First-principles data

- Cu(100)-supported Mg4 cluster, lowest-energy structure found, unreacted with the surface: RPBE (remark: the same calculation in r2SCAN+rVV10 missed its lab check; the program warned about an electronic state) detachment energy of one atom to an isolated adatom 0.18 eV
- single H substituting for one O in amorphous Sn–Zn oxide of composition Sn:Zn = 2:1, charge: +1, H–Sn bond: 1.79 Å, H–Zn bond: 2.11 Å, nearest O to H: 2.38 Å: DFT (r2SCAN) (remark: a learned potential made the glass; this method's wavenumbers just missed their lab check) frequency of the highest harmonic H mode 1625 cm⁻¹, Bader charge of the hydrogen atom -0.43 e
- reaction Al(CH3CH(CH2)CH3)2(Cp)* → Al(CH3CH(CH2)CH3)(Cp)* + CH3CH(CH2)CH3* on Al-terminated D023-ZrAl3(110): rev-vdW-DF2 r(Al···C) of the scissile bond in the transition structure 2.37 angstrom, rigid-slab imaginary frequency at the first-order saddle point, given as a positive number 41 cm⁻¹, net atomic Bader charges summed over the adsorbate in the transition state -1.00 e, zero-point energy correction to the forward activation energy 0.00 eV
- gaseous BMe2(CH2Ph), name: (benzyl)dimethylborane: ωB97X-D3(BJ) minimum center–ligand bond length r(B–C) 1.571 angstrom, longest B–C distance from the central atom to a ligand 1.587 angstrom, smallest angle between two B–C bonds at the same B atom 119 °, θ_max(C–B–C) 121 °
- V2AlC (vanadium aluminum carbide) (No. 194), O hopping between interstitial positions: DFT (r2SCAN) (remark: not checked against measurements) classical (001) in-plane migration barrier (no ZPE) 2.15 eV, migration energy Em within the (001) plane including zero-point energy 2.12 eV
- zinc-blende GaAs, Cu-for-Ga substitution (Cu_Ga), M_tot = 2 μ_B at q = 0, M_tot = 1 μ_B at q = -1: DD-r2SCAN (remark: such barriers missed their lab check, and real ones can be far lower) Marcus-theory energy barrier to hole capture, initial charge -1 0.16 eV
- amorphous indium zinc oxide with an atomic In:Zn ratio of 5:1, O atom (bonded to 3 In and 1 Zn at 2.04 to 2.36 Å), defect-free, melt-quenched sample 4: HSE06 on r2SCAN geometries (remark: such values missed their lab check; a learned potential made the glass) C_Q(¹⁷O) 2.15 MHz
- h-BN, defect pair of a C-for-N substitution and a C-for-B substitution (C_N–C_B), at the measured lattice, charge 0, atom: B with 2 N at 1.44 to 1.45 Å and 1 C at 1.50 Å, 1.5 Å from the defect: HSE06 ΔSCF on r2SCAN geometries (remark: such values missed their lab check, which had only other elements) B 1s core-electron binding energy shift (ΔCEBE) relative to the pristine lattice -1.20 eV
- θ-Al2O3 (No. 12), Co at an interstitial site (Co_i), lowest-energy structure on the migration pathway: DFT (PBEsol) (remark: a rival form or path lies close; not checked against measurements) relaxation volume of the defect with charge 0 11.9 Å3
- an antiparallel bilayer of PtS2 sliding from AbC AcB to AbC BaC stacking, under a vertical pressure of 8 GPa, sites lettered from the bottom, anions in capitals: optB86b-vdW (remark: not checked against measurements) peak shear stress between the layers 1822 MPa
- NiAl (Pm-3m), Zr migration by the vacancy mechanism, starting from Zr on Ni's site and a vacancy of Ni, whose lowest pair has Zr moved to Al's site: PBEsol on r2SCAN geometries (remark: the same calculation in r2SCAN missed its lab check; an upper bound) diffusion activation energy at constant vacancy concentration 2.28 eV
- single zinc atom on the (100) face of molybdenum: DFT (PBEsol) (remark: the same calculation in r2SCAN+rVV10 missed its lab check on barriers) lowest hopping diffusion barrier 0.829 eV, adatom migration barrier for hopping in the second most favourable direction 0.988 eV, exchange-mechanism migration barrier of the adatom at the surface 1.315 eV
- an N vacancy near the interface of Si3N4 on the polar faces of Al0.25Ga0.75N, 1.5 Å into the amorphous Si3N4 from interface 1, the metal face, (0001), of Al0.25Ga0.75N against Si3N4, at a site bonded to 1 Ga + 2 Si: hybrid DFT (HSE06) (remark: one site in one model; a metastable level; the defect moves or rebonds away from this site; not converged with the cell's size; this method missed its lab check) ε(0/-1) − E_VBM, a-Si3N4 1.53 eV, E_CBM(a-Si3N4) − ε(0/-1) 2.91 eV
- hexagonal GaN, defect pair of a Li-for-Ga substitution and a Fe-for-Ga substitution (Li_Ga–Fe_Ga), defect charge 0, electron spin 5/2, point symmetry ~C1: hybrid DFT (HSE06) (remark: the ground state is unsure; may be spin-contaminated) net spin magnetization summed over all Fe sites 3.84 electrons, net spin magnetization summed over all Ga sites 0.11 electrons, net spin magnetization summed over all Li sites 0.01 electrons, net spin magnetization summed over all N sites 1.04 electrons
- Si2CN4 (No. 41), Ag-for-Si substitution (Ag_Si): DFT (r2SCAN) Bader charge of the Ag atom in charge state +2 0.66 e, Bader charge of the Ag atom in charge state +1 0.61 e, Bader charge of the Ag atom in charge state -2 0.82 e, Bader charge of the Ag atom in charge state -3 0.55 e
- the reaction cyclo[C(CHCHO)CHCHCHCH]* → cyclo[C(CHCH)CHCHCHCH]* + O* on Rh(100): harmonic transition-state theory on optB88-vdW//rev-vdW-DF2 (remark: the same calculation in rev-vdW-DF2 missed its lab check on barriers) log10 k_fwd (s⁻¹) at 200 °C -0.4, log10 k_fwd (s⁻¹) at 300 °C 1.9, log10 k_fwd (s⁻¹) at 400 °C 3.5, log10(k_rev/s⁻¹) at 300 °C, per site at unit coverages 1.3, log10 of the reactive sticking coefficient at 300 °C 0.0
- a shorted capacitor of polar (Pca21) HfO2 (001) between Mo(110) electrodes, 8 cation planes thick, bcc Mo strained to fit the film, abrupt single-domain model, polarization counted from cubic fluorite, with 1/2 O added for each outermost cation at its top interface, polarized toward the top interface, at the interface that the polarization points toward: r2SCAN+rVV10 (remark: not checked against measurements) interface distance d from the film's terminal cations to the electrode's first atomic layer 2.77 angstrom, interface-plane rumpling on the electrode side 0.28 angstrom, electrode Bader charge (half nearest the interface) 3.41 e/nm², average Bader charge per O atom in the film's outermost O layer -1.26 e, maximum protrusion of film oxygen beyond the film's outermost cations 1.10 angstrom
- orthorhombic Hf0.5Zr0.5O2 between TiN(111) electrodes with 5.6 more O per nm², Ti atom (bonded to 2 N at 2.07 Å, 3 O at 2.07 to 2.29 Å and 1 F at 2.22 Å; bonded to the added F; in the electrode's outer plane that the polarization points towards) at F on N's site (1.0 Å into the electrode from the electrode's outer plane that the polarization points towards) in a stack: PBEsol ΔSCF on r2SCAN geometries (remark: atoms' shifts narrowly missed their lab check; one small model of the interface; the oxide has a head-to-head domain wall) ΔEB(Ti 2p) relative to the same atom in the defect-free system -0.25 eV, initial-state contribution to the Ti 2p core-level shift relative to the same atom without the defect -0.20 eV, core-hole screening contribution to the Ti 2p shift with respect to the same atom in the absence of the defect -0.05 eV
- clean Ge(100)-p(2×2) with buckled dimers, N atom (bonded to 2 C and Hf, and to Ge of the surface; one of 2 alike) of intact adsorbed Hf(NMe2)4, 0.78 nm⁻² coverage: HSE06 ΔSCF on r2SCAN+rVV10 geometries (remark: not checked against measurements) core-level shift (CLS) of N 1s referenced to the N atom with 2 C and one Hf as nearest neighbors in an isolated Hf(NMe2)4 molecule 0.76 eV
- Si(111), with one H on each top Si atom, etch step (*Si)3Si(OH) + H2O2(g) → (*Si)2Si(OH)2 + *Si(OH) (H2O2 breaking the Si-Si back bond), 1.15 nm² cell: HSE06-D3(BJ)//r2SCAN+rVV10 (remark: not checked against measurements) energy change on forming the product from the separated reactants -3.64 eV
- amorphous indium zinc oxide with an atomic In:Zn ratio of 1:1, In atom (bonded to 6 O at 2.14 to 2.26 Å), defect-free, melt-quenched sample 5: HSE06 on r2SCAN geometries (remark: such values missed their lab check, which had only other elements; a learned potential made the glass) quadrupole coupling constant C_Q of ¹¹⁵In -86 MHz
- Sb2Te3, Sb primary knock-on atom (PKA), tetradymite structure, PKA bonded to 6 Te, 140-atom supercell at 0 K, r2SCAN+rVV10 lattice, recoil about 3° off a bond axis, pointing away from that neighbour, 3° from the nearest bond direction, 127° from the c axis, impact parameter 0.2 Å with the Te atom 3.2 Å ahead, single trajectory at 22.6 eV recoil energy: DFT (r2SCAN) (remark: not checked against measurements) stored energy of the relaxed damage 3.05 eV
- Ta2C (tantalum carbide) (No. 164), Cl at an interstitial site (Cl_i), most stable, Cl-for-C kick-out, Cl surrounded by 6 Ta, host C relaxed off lattice sites, μ_Cl from HCl with loss of H2: DFT (r2SCAN) (remark: not checked against measurements; the lowest interstitial has a host atom off its site, which may take a high barrier to reach; in the undisturbed crystal it would dissolve less, bind to vacancies more strongly and perhaps move faster) heat of solution without zero-point correction 5.65 eV, ZPE-corrected solution energy 5.68 eV
- N2O(ads) → N2(ads) + O(ads) on Ru(0001) with 1.3 nm⁻² of preadsorbed 2,4-dimethylpentadienyl, 1.59 nm² cell, dmpd: 2,4-dimethylpentadienyl: harmonic transition-state theory on RPBE//rev-vdW-DF2 log10 k_fwd (s⁻¹) at 200 °C 12.0, log10 k_fwd (s⁻¹) at 300 °C 12.2, log10 k_fwd (s⁻¹) at 400 °C 12.4, log10(k_rev/s⁻¹) at 300 °C, per site at unit coverages -12.9, log10 of the unblocked reaction probability per gas-surface encounter at 300 °C (no blocking by the layer) -0.9
- gas-phase reaction TiF4 + NH3 → TiF3(NH2) + HF: PBE0-D3(BJ) (remark: not checked against measurements) entropy of reaction, ΔS_rxn (T = 298 K, P = 1 bar) 21 J/(mol K)
- bare InP(110), etch step (*Br)(*P)InBr2 → the surface without it + InBr3(g) (InBr3 leaving; once the site has reacted with 3 Br2), 1.47 nm² cell: rev-vdW-DF2//r2SCAN+rVV10 (remark: not checked against measurements; it's only for a move to another site; the saddle may be that of another motion) ΔE‡ 0.54 eV, energy barrier of the back reaction from an intermediate 1.22 eV, overall activation energy with desorption included, taken as the largest climb from any state to a later one 1.99 eV
- gaseous ZnMe2(NH3), name: amminedimethylzinc: binary-encounter-Bethe (BEB) theory on G0W0 levels//ωB97X-D3(BJ) (remark: not checked against measurements) Maxwellian electron-impact ionization rate coefficient at Te = 2 eV 4.4e-16 m³/s, Maxwellian electron-impact ionization rate coefficient at Te = 3 eV 3.1e-15 m³/s, Maxwellian electron-impact ionization rate coefficient at Te = 5 eV 1.9e-14 m³/s, Maxwellian electron-impact ionization rate coefficient at Te = 10 eV 9.4e-14 m³/s
- N replacing O near the interface of an amorphous SiO2 layer on amorphous InGaZnO4, site in the amorphous SiO2 film, 0.3 Å off interface 1, bonds to 1 indium, 1 silicon and 1 zinc: hybrid DFT (HSE06) (remark: one site in one model; a metastable level; a nearby site is lower; a lower state of another sort isn't counted; includes a wider rearrangement of the stack; not converged with the cell's size; an unsure charge correction; its depth differs with its charge; this method missed its lab check; includes rebonding) mass-weighted displacement ΔQ between charge states +4 and +3 28.5 amu^½ Å
- bare monoclinic WO3(001), ligand transfer O* + Hacac → O-H* + acac*, which hands acac to a top W atom (originally bonded to 5 O), 1.08 nm² cell: RPBE//r2SCAN+rVV10 (remark: not checked against measurements; a higher saddle may lie on the way; a lower path may exist; its electronic state is in doubt; the saddle covers only part of the step; the saddle may be that of another motion) activation barrier relative to the adsorbed state 4.02 eV, ΔETS (relative to the separated reactants) 4.15 eV, effective barrier, defined as the largest rise from any state to a later state 4.15 eV
- amorphous In-Ga-Zn oxide (In:Ga:Zn = 3:1:1), O atom (of a hydroxyl; neighbours In at 2.21 Å (which has 6 O), In at 2.23 Å (6 O), In at 2.29 Å (6 O); H at 0.972 Å; 0.97 Å from the defect) at interstitial H (charge +1; as a hydroxyl; nearest metals In at 2.6 Å, In at 2.6 Å, In at 2.6 Å, Ga at 2.7 Å and In at 2.8 Å): DFT (r2SCAN) (remark: not checked against measurements; a learned potential made the glass; includes a lasting rearrangement of the glass; without the cell's charged background, about 0.2 eV higher per unit of positive charge; with the core hole its sign may differ) O 1s XPS binding energy shift (initial-state approximation) referenced to the mean of all O sites in the defect-free film 0.98 eV, initial-state contribution to the O 1s binding energy shift, referenced to the same atom with no defect present 1.32 eV
- cuprite (Cu2O), defect pair of a Mg-for-Cu substitution and a Cl-for-O substitution (Mg_Cu–Cl_O), most stable geometry for each charge state: DD-r2SCAN (remark: not checked against measurements) relaxation volume in charge state -1 with the Fermi level at the valence band maximum -6.9 Å3, defect relaxation volume in charge state -1 at EF = E_CBM -10.3 Å3
- Hf-O bond breaking by HF2⁻(aq) in HfO2 modeled as a Hf(OH)F2-OHf(OH)3 cluster, microsolvated by 3 extra waters, 1 mol/L etchant, metal binds the entering ligand first: ωB97M-V/SMD//B3LYP-D4 (remark: this method missed its lab check; the change with temperature is unreliable; the metal has fewer neighbors than in many solids, so may react far more easily than its film; the metal may hold too few waters; ωB97M-V's barriers on metals are below measured ones; forms with a further bridge, which can be much lower, were left out) Gibbs energy of activation at 80 °C taken as the largest increase from the reactants or any preceding minimum 59.8 kJ mol⁻¹, base-10 logarithm of the per-bond Eyring rate in s⁻¹ at 80 °C and an etchant concentration of 1 mol L⁻¹ 4.0